GGA-PBEsol predicts that BaAgIn2 (R3m) has a second-order elastic constant C13 of 26.56 GPa, a second-order elastic constant C33 of 46.30 GPa, a second-order elastic constant C44 of 17.80 GPa, a direction-averaged ωp of 4.313 eV, an intraband plasma frequency ωp (E ∥ ab) of 4.774 eV and a c-axis Drude plasma frequency of 3.197 eV.
GGA-PBEsol gives BaCdSe2 (P6_3/mmc, no. 194) a volume of 27.7 Å3/atom.
HSE03 predicts that TaMoGe2Si2 (Amm2, no. 38) has a volume of 14.7 Å3/atom.
PBE0-1/3 predicts that CsRb3Tl2Ag2Te4 (Pm, no. 6) has a calculated band-gap energy of 3.12 eV.
r²SCAN gives CdHgTe2 (I-42d) a volume of 35.4 Å3/atom.
DFT-LDA predicts that Zr4RhCu (Cmmm, no. 65) has a density of states within about 0.2 eV of the Fermi energy of 0.589 states/eV per atom.
B3LYP gives AlInGa4P4Sb2 (C2, no. 5) a calculated band-gap energy of 1.26 eV.
GGA-PBEsol predicts that Mg2Ti2Au2AgZn (P-4m2) has a volume of 16.5 Å3/atom.
SOGGA predicts that B2NP (R3m, no. 160) has a ΔEf of -0.41 eV/atom.
PET-MAD-S 1.6 (machine-learned potential) gives Cs2AgCl (Cmcm, no. 63) (remark: without LO-TO splitting) a highest-frequency Γ mode without LO–TO splitting of 140 cm-1.
r²SCAN predicts that ZrTi2CuN (P4/mmm) has a ΔEf of -0.86 eV/atom.
rVV10 predicts that Ca2CdI5Br (Cm) has a ΔEf of -1.67 eV/atom.
GGA-PBEsol gives Na2LiOCl (P4/mmm, no. 123) a ΔEf of -1.63 eV/atom.
r²SCAN predicts that Zr3C2 (P-3m1, no. 164) has a (ρλ)_c of 32.45 10⁻¹⁶ Ω m².
PET-OMAD-S (machine-learned potential) gives TaNb2AlB8 (P6/mmm, no. 191) (remark: without LO-TO splitting) a highest-frequency Γ mode without LO–TO splitting of 852 cm-1.
mBEEF gives SiGe7O16 (P1) (remark: doubtful: it includes the strain energy of another functional's geometry) an energy of mixing ΔE_mix (reference states: SiO2 and GeO2, both in space group C2/c) of 5.998 meV per atom.
GGA-PBEsol predicts that ScAsS3 (R3c) has a CBM effective mass of 0.86 m₀.
PET-OMat-S (machine-learned potential) gives InAlB2P4 (Pmm2, no. 25) (at 2.5 GPa) a lowest zone-centre optic mode frequency (negative when imaginary) of 80.01 cm-1.
GGA-PBEsol gives Ti2AgAl3 (P2/m, no. 10) a density of states within about 0.4 eV of the Fermi energy of 0.522 states/eV per atom.
r²SCAN predicts that Be2SnSiP4 (I-4, no. 82) has an a-axis length of 5.262 Å, a c-axis lattice parameter of 10.54 Å, a mass density of 3.286 g/cm3, an average nearest-neighbor distance ⟨dNN⟩ of 2.230 Å, a distance from phosphorus to the closest atom in its first coordination shell of 2.173 Å and a maximum first-shell bond length around phosphorus of 2.488 Å.
r²SCAN predicts that Cd3ZnHgSe4Te (Cm, no. 8) has a mass density of 6.025 g/cm3, an average nearest-neighbor distance ⟨dNN⟩ of 2.594 Å, an a-axis length of 22.43 Å, a cell length b of 4.344 Å, a c-axis lattice parameter of 6.156 Å and a conventional-cell β of 105.9 °.
r²SCAN predicts that Cd3Zn2Te5 (R3m) has a lowest zone-centre optic mode frequency (negative when imaginary) of 22.50 cm-1, an average lattice thermal conductivity at 300 K of 4.072 W/(m K), an in-plane (⊥ c) lattice thermal conductivity at 300 K of 4.424 W/(m K) and a mean κ_lat of the monoisotopic crystal at T = 300 K of 4.144 W/(m K).
TASK gives Ca4TiSiO8 (Cmmm, no. 65) (remark: doubtful) a mh* (harmonic average over directions) of 1.499 m₀.
BLYP gives V2WGe2Si4 (C222, no. 21) (remark: doubtful: it includes the strain energy of another functional's geometry) a ΔEf of 0.11 eV/atom.